We ran HSE06 hybrid DFT on interstitial fluorine neighboring hafnium-site niobium (F_i–Nb_Hf) in monoclinic HfO2 (charge -2, spin 1, about C1 symmetry, nucleus: Hf with 7 O at 2.03 to 2.35 Å and 1 F at 2.27 Å, 3.38 Å from the atom with the most spin) (remark: hardly checked against measurements for such a metal; the isotropic part lacks core polarization) and found that its isotropic hyperfine coupling constant of ¹⁷⁷Hf is 5.19 MHz and its ¹⁷⁷Hf anisotropic hyperfine parameter b (A∥ = a + 2b) is -0.15 MHz.